Calculated properties

Formula & Symmetry & System & Method & Surface energy γ [J/m2] \\
\hline
Ti4Ta2Nb5 & P-1 & (013) surface & r2SCAN & 2.26 \\
orthorhombic-I HfO$_{2}$ (011) & Pbca & - & r2SCAN & 1.69 \\
La$_{6}$Rh$_{3}$Au (20$\bar{1}$) & P2$_{1}$/m & - & r2SCAN & 0.64 \\
Zr$_{2}$AuSb$_{3}$ (001) & P$\bar{4}$m2 & - & r2SCAN & 0.74 \\
SrIn$_{3}$ (10$\bar{1}$0) & P6$_{3}$/mmc & - & r2SCAN+rVV10 & 0.64 \\
SrLaInO$_{4}$ (001) & Pnma & - & r2SCAN & 1.00 \\
Ti$_{3}$N$_{2}$ (10$\bar{1}$4) & R$\bar{3}$c & - & r2SCAN & 2.49 \\
MnFeGa (001) & Pnma & - & r2SCAN & 1.67 \\